Simulation summary

[rev-vdW-DF2] the reaction AlH3(N(CH3)3)* → AlH2(N(CH3)3)* + H* on Rh(111) (remark: it probably has a faster way to split): transition-state Al–H bond length for the bond being broken = 2.38 angstrom, imaginary frequency of the transition state (magnitude, rigid slab) = 377 cm⁻¹, q_Bader(ads) at the TS = 1.27 e
[r2SCAN+rVV10] GaCl3/TiN(100), clean surface, molecularly adsorbed at 0.86 per nm² (remark: partly dissociated, with a bond stretched by over 18%; at best metastable, as a reacted form is lower in r2SCAN+rVV10): adsorption-induced deformation energy of the surface = 0.86 eV, adsorbate deformation energy = 4.84 eV, interaction energy between the deformed adsorbate and the deformed surface = -8.95 eV, adsorption energy contribution from nonlocal vdW correlation = -0.53 eV, ΔZPE of adsorption = 0.00 eV, maximum harmonic frequency of the adsorbate = 316 cm⁻¹
[r2SCAN molecular dynamics] two-dimensional MoS2 monolayer, one impact of a neutral 35 eV Ar atom, normal impact on a slab at 0 K, aimed 0.1 Å off center in the widest gap between top atoms, with top S atoms 1.73 and 1.87 Å off the incident axis, signed depth from the topmost host atom, negative outward (remark: one trajectory, not a mean): distance between the projectile and the closest atom at time 1 fs = 3.70 angstrom, distance between the projectile and the closest atom at time 6 fs = 3.14 angstrom, distance between the projectile and the closest atom at time 11 fs = 2.63 angstrom, distance between the projectile and the closest atom at time 16.2 fs = 2.21 angstrom, distance between the projectile and the closest atom at time 21.9 fs = 1.96 angstrom, distance between the projectile and the closest atom at time 28.8 fs = 2.02 angstrom
[DFT (LDA)] rutile-type TiO2 with 2 Zn and 4 Ta substituted on the Ti sublattice per 12-formula-unit cell, lowest arrangement found, stress-free, space group Cmm2, the ideal rutile cell's axes a ≤ b, single domain at 0 K and fixed strain (remark: the same calculation in r2SCAN+rVV10 missed its lab check; undoped rutile TiO2 comes out much too soft): smallest principal component of the static permittivity tensor = 48.6, intermediate principal static dielectric constant = 49.1, maximum static dielectric eigenvalue ε_max = 96.4
[rev-vdW-DF2//r2SCAN+rVV10] dicobalt hexacarbonyl tert-butylacetylene adsorbed on α-cristobalite SiO2(101) with 4.9 single silanols per nm², molecularly adsorbed at 0.61 per nm² (remark: the same calculation in r2SCAN+rVV10 missed its lab check): adsorption energy, negative when adsorption is favourable = -0.73 eV
[DFT-r2SCAN] amorphous oxide of Ga and Zn in the atomic ratio 2:1, Ga atom (bonded to 4 O; 2.01 Å from the defect) at an O vacancy (charge +2; the missing O was bonded to 3 Ga; nearest metals Ga at 2.0 Å, Ga at 2.2 Å, Ga at 2.4 Å, Zn at 3.1 Å and Ga at 3.1 Å) (remark: not checked against measurements; a learned potential made the glass; without the cell's charged background, about 0.2 eV higher per unit of positive charge; with the core hole its sign may differ): initial-state ΔBE(Ga 1s) vs. the Ga mean in the defect-free film = 0.29 eV, initial-state Ga 1s core-level shift (CLS) from the same atom's binding energy in the pristine structure = 0.49 eV
[r2SCAN+rVV10] one Sb atom on free-standing monolayer 1H-MoS2 with O in place of one S of the upper face, where it lands from below (remark: this method missed its lab check): height relative to the layer mid-plane (negative below) = -4.01 angstrom
[ωB97M-V/SMD//B3LYP-D4] transition state 2 for aqueous-phase rupture of the Si–Ge bond by H₂O with NH3 assistance in a SiH2(GeH3)-GeH3 cluster representing SiGe, 3 further explicit waters, etchant at 1 mol/L, direct path with no adduct; at this point: H transfer: IAO charge on the central Si atom = 0.89 e, net atomic charge of the leaving Ge from IAO population analysis = -0.11 e
[PBE0-D3(BJ)//ωB97X-D3(BJ)] gas-phase ion-pair formation e⁻ + ZrCp(NH2)3 → ZrCp(NH2)2⁺ + NH2⁻ + e⁻ (remark: not checked against measurements): thermochemical onset at 0 K = 8.92 eV
[DFT-r2SCAN] Σ17 STGB with boundary plane (223) and tilt axis [1-10] in cubic-diamond Si (remark: not checked against measurements): W_sep (perfect crystal, cleaved on the boundary planes) = 3.04 J/m2
[harmonic transition-state theory on r2SCAN+rVV10//rev-vdW-DF2] Si3H8(a) + F(a) → SiH3SiH2SiH2(a) + HF(a) on CsCl-type RuSi(110) (Ru/Si-terminated) (remark: the same calculation in rev-vdW-DF2 missed its lab check on barriers; an adsorbate has partly split; a lower minimum lies just before the saddle): log10 of the forward rate coefficient in s⁻¹ per surface site at 200 °C, for unit coverages of the reactants = -2.5, log10 of the forward rate coefficient in s⁻¹ per surface site at 300 °C, for unit coverages of the reactants = 0.2, log10 of the forward rate coefficient in s⁻¹ per surface site at 400 °C, for unit coverages of the reactants = 2.1
[DFT-r2SCAN] monoclinic zirconia, zirconium interstitial, ground-state configuration in each charge state (remark: a doubtful state; not checked against measurements): (+4/+3) thermodynamic transition level above the valence band edge = 2.19 eV, pressure derivative of the (+4/+3) level position above the valence-band maximum = -9 meV/GPa, pressure coefficient of the depth of the (+4/+3) charge transition level below the conduction band edge = 10 meV/GPa
[transition-state theory on HSE06-D3(BJ)//r2SCAN+rVV10] H-terminated Si(001)-(2×1) apart from the reaction site, with one C atom in the nearest equivalent top-layer site not bonded to the reaction site, reaction Si2H6(g) → SiH3* + SiH3* (dissociative adsorption) at the two atoms of one dimer (bare Si and bare Si), in-plane supercell area 2.36 nm² (remark: r2SCAN+rVV10 missed its lab check on barriers): log10 of the reaction rate per free site in s⁻¹ from the gas at 1 Torr and 400 °C = 2.6, log10 of the reaction rate per free site in s⁻¹ from the gas at 1 Torr and 600 °C = 2.5, log10 of the reaction rate per free site in s⁻¹ from the gas at 1 Torr and 800 °C = 2.4, log10 of the reaction rate per free site in s⁻¹ from the gas at 1 Torr and 1000 °C = 2.3, log10 k_ads→TS (k in s⁻¹) at 400 °C = 9.5, log10 k_ads→TS (k in s⁻¹) at 600 °C = 10.1
[LAK ΔSCF on r2SCAN geometries] amorphous In-Ga-Zn-O (In:Ga:Zn = 1:2:1), Ga atom (neighbours O at 1.80, 1.85 and 1.86 Å; H at 1.58 Å; nearest metal Zn at 2.98 Å; 1.58 Å from the defect) at an O vacancy holding one H (charge -1; as H on metal; the missing O was bonded to 3 Ga; nearest metals Ga at 1.4 Å, Zn at 2.0 Å, Ga at 2.3 Å, Zn at 3.0 Å and Ga at 3.2 Å) (remark: not checked against measurements; a learned potential made the glass; metals trap two of the electrons, and in HSE06 such forms are almost never as stable as charge +1; without the cell's charged background, about 0.2 eV higher per unit of positive charge): Ga 2p core-level binding energy shift relative to the Ga average in the defect-free film = -0.22 eV
[transition-state theory on rev-vdW-DF2//r2SCAN+rVV10] a-HfO2 with an OH site density of 6.7 sites/nm², H2 adsorbed on a full inhibitor layer of aniline (bound by aniline + OH* → C6H6N* + H2O; 4.2 per nm²), A = 1.19 nm², P = 10 Pa (remark: r2SCAN+rVV10 missed its lab check on layers' densities and losses; one patch of a glass that a learned potential made): common logarithm of the fraction of sites occupied by the intact molecule at equilibrium at 250 °C, disregarding reactions = -10.1
[optB88-vdW//rev-vdW-DF2] loss of one F atom from adsorbed SiF(CH3)2 to the W(110) surface, leaving Si(CH3)2* and F* (remark: not checked against measurements): ΔrE for separately adsorbed species = 0.13 eV
[scalar-relativistic MP2] an isolated pair of neutral B and Co atoms, lowest electronic state found, relative to the separate atoms (remark: not checked against measurements): two-body interaction energy at 0.8 Å separation = 44.08 eV
[r2SCAN+rVV10//rev-vdW-DF2] the reaction HCHO* → HCO* + H* on Ir(111) precovered with 13.6 F per nm², 1.03 nm² cell (remark: not checked against measurements): ΔrE for separately adsorbed species = -0.38 eV
[DFT-PBEsol] orthorhombic nickel monosilicide in Pnma, No. 62, nickel-vacancy-assisted migration of nickel-site zinc, path: the lowest for long-range travel along one line (remark: a rival form or path lies close; not checked against measurements): migration energy Em at ΔV/V0 = -1.5% (hydrostatic) = 2.690 eV, migration energy Em at ΔV/V0 = +1.5% (hydrostatic) = 2.355 eV, Em at -2% biaxial (001) in-plane strain = 2.278 eV, Em at +2% biaxial (001) in-plane strain = 2.638 eV, Em under [100] uniaxial stress at -1% strain = 2.577 eV, Em under [100] uniaxial stress at +1% strain = 2.449 eV
[r2SCAN+rVV10] aluminum antimonide, ruthenium at an interstitial site (remark: the spin is unsure; a lower state may be missing): unpaired electron count at charge +2 = 0.0, unpaired electron count at charge +1 = 1, unpaired electron count at charge 0 = 2, unpaired electron count at charge -2 = 0.0, μ_Ru in the PAW sphere at defect charge state q = +1 = 0.88 μB, μ_Ru in the PAW sphere at defect charge state q = 0 = 1.52 μB
[rev-vdW-DF2] elementary step CH2CCH* + O* → CHCCH* + OH* on Ru(10-11) (remark: not checked against measurements): ΔrE for separately adsorbed species = 0.18 eV
[rev-vdW-DF2] single Y adatom on a free-standing pristine 1H-NbS2 monolayer (remark: the same calculation in r2SCAN+rVV10 missed its lab check): binding energy at the most stable site, relative to the free atom (positive = bound) = 7.20 eV, transition-state energy for penetration relative to the free atom = -2.63 eV, most favorable site energy measured from bulk yttrium = -2.97 eV, relative energy of the pass-through transition state (zero: Y atom in its bulk) = 1.60 eV
[r2SCAN with semicore states] amorphous In-Ga-Zn-O (In:Ga:Zn = 1:3:6), O atom (bonded to 4 Zn at 1.92 to 2.14 Å), quenched sample no. 4, free of defects (remark: such values missed their lab check; a learned potential made the glass): ¹⁷O C_Q = -1.35 MHz
[HSE06 on r2SCAN geometries] amorphous In-Ga oxide (In:Ga = 1:1), O atom (bonded to 3 In; 3.92 Å from the defect) at interstitial H (charge -1; as H on metal; nearest metals In at 1.8 Å, Ga at 2.3 Å, Ga at 2.9 Å, In at 3.0 Å and Ga at 3.2 Å) (remark: such values missed their lab check; a learned potential made the glass; usually not the lowest form at this charge): ¹⁷O C_Q = 6.16 MHz
[PBE0-D3(BJ)] gaseous BCl2(NEtMe): dipole moment = 3.20 D, HOMO level = -7.49 eV, computed ΔE_HOMO-LUMO = 7.20 eV, ZPVE = 312.5 kJ/mol, standard molar entropy at 298 K = 391 J/(mol K), harmonic wavenumber of the most intense infrared absorption = 952 cm⁻¹
[r2SCAN+rVV10] δ-phase ZnCl2(100), top Zn atom (originally bonded to 4 Cl) carrying 1 PMe3, 1.82 nm² slab cell: net Bader charge on the Zn atom = 1.10 e, total Bader charge of the ligands = 0.31 e, distance the Zn atom is displaced outwards = 0.59 angstrom, minimum bond length of the Zn atom to the surface = 2.38 angstrom, number of unbroken bonds between the Zn atom and the surface = 4
[optB88-vdW//rev-vdW-DF2] reaction Ta(CH3)Cl4* + H* → TaCl4* + CH4* on Al-terminated Al3Ta(110) (remark: this method puts whole depositions too far uphill; the program warned about an electronic state): ΔrE for separately adsorbed species = -1.31 eV
[DFT-r2SCAN] V_N near the Si2N2O/Si(001) interface, 3-coordinated site (all Si) in amorphous Si2N2O, 4.6 Å away from interface 2 (remark: one site in one model; a metastable level in HSE06; the same calculation in HSE06 missed its lab check): Fermi energy relative to the Si VBM at which charge states 0 and -1 are equally stable = 0.61 eV
[DFT-r2SCAN] amorphous indium zinc oxide (In:Zn = 5:1 in atomic ratio) with interstitial oxygen, where, in charge state 0, a peroxide bond joins an O with 2.16 and 2.24 Å bonds to In and an O with 2.16 and 2.28 Å bonds to In, EF at the conduction band bottom, referenced to half the energy of O2 (remark: a learned potential made the glass; not checked against measurements, and a related check on crystals missed; one site in one model): defect formation energy E^f[X^q] for q = 0 = 0.44 eV
[r2SCAN + T-matrix and Boltzmann transport] rutile tin dioxide, platinum at the tin position, neutral defects at 1e20 cm⁻³ (remark: this method missed its lab check): average phonon-defect relaxation rate 1/τ at 1.5 THz, force-constant change only = 0.26 ns⁻¹, average phonon-defect relaxation rate 1/τ at 2 THz, force-constant change only = 0.86 ns⁻¹, average phonon-defect relaxation rate 1/τ at 3 THz, force-constant change only = 9.5 ns⁻¹, average phonon-defect relaxation rate 1/τ at 4 THz, force-constant change only = 31 ns⁻¹, average phonon-defect relaxation rate 1/τ at 6 THz, force-constant change only = 33 ns⁻¹, average phonon-defect relaxation rate 1/τ at 8 THz, force-constant change only = 59 ns⁻¹
[rev-vdW-DF2//r2SCAN+rVV10] initially bare Cu(110), after adsorbing 11.2 O per nm², reaction H2O(g) → O(surface) + H2(g), 0.72 nm² cell (remark: r2SCAN+rVV10 missed its lab check; a rebuilt layer, which a real surface needn't reach; r2SCAN+rVV10's magnetism here may be an artefact): mean energy of reaction for building up this coverage from zero = 0.74 eV
[HSE06 (partly with r2SCAN force constants) + T-matrix and Boltzmann transport] gallium nitride, tantalum at the gallium position, 1×10²⁰ cm⁻³ of defects in the +2 charge state, neglecting phonon-carrier scattering (remark: the same calculation in r2SCAN missed its lab check on dopants that give free carriers; the defect's scattering is probably a little low; from a small supercell, whose images affect the defect strongly): κ_lat perpendicular to c at 300 K = 105 W/(m·K), κL ∥ c at 300 K = 97.3 W/(m·K)